Simulation summary

antipolar orthorhombic (Pbca) Hf0.5Zr0.5O2 with Si on 6.25% of the cation sites, clamped to the polar phase's (111) plane at +2% biaxial strain, in its own lowest orientation, one quasi-random Hf15Zr15Si2O64 cell; r²SCAN+rVV10 (remark: not checked against measurements); energy relative to the monoclinic film: 38.0 meV per formula unit
polar orthorhombic (Pca21) ZrO2 with Si on 6.25% of the cation sites, clamped to the polar phase's (001) plane at 0% biaxial strain, in its own lowest orientation, one quasi-random Zr30Si2O64 cell; r²SCAN+rVV10 (remark: not checked against measurements); energy relative to the monoclinic film: 9.4 meV per formula unit
Ge-doped antipolar orthorhombic Pbca ZrO2 with 6.25% of the cation sites occupied by Ge, clamped to the polar phase's (001) plane at +3% biaxial strain, in its own lowest orientation, one quasi-random Zr30Ge2O64 cell; DFT (PBEsol) (remark: not checked against measurements); energy relative to the monoclinic film: 128.1 meV per formula unit
Si-doped antipolar orthorhombic Pbca HfO2 with 6.25% of the cation sites occupied by Si, clamped to the polar phase's (001) plane at +3% biaxial strain, in its own lowest orientation, one quasi-random Hf30Si2O64 cell; HSE06 on r²SCAN+rVV10 geometries (remark: not checked against measurements); energy relative to the monoclinic film: 146.4 meV per formula unit
Ga-substituted Pbca Hf0.5Zr0.5O2 (antipolar orthorhombic), Ga/(all cations) = 6.25%, compensating O vacancy site fraction = 1.56%, clamped to the polar phase's (111) plane at -2% biaxial strain, in its own lowest orientation, one quasi-random Hf15Zr15Ga2O63 cell; DFT (r2SCAN) (remark: not checked against measurements; the monoclinic phase is strongly distorted); energy relative to the monoclinic film: 8.9 meV per formula unit